First-principles data

K2Hg3F8 in C2/m by HSE -> theoretical band gap 3.76 eV